Calculated properties

InAl3AsSb3 [Amm2] / Hartree-Fock / median energy of optical excitations: 9.722 eV
CsICl6 [R-3] / HSE06+BSE / median energy of optical excitations: 7.279 eV
InAl2As3 [Cm], Imm2 order / SCAN0 / median energy of optical excitations: 5.789 eV
BiAlBr6 [R-3] / r2SCAN / median energy of optical excitations: 5.088 eV